TiV5W6 (Immm) by DFT (PBEsol) → K0 251 GPa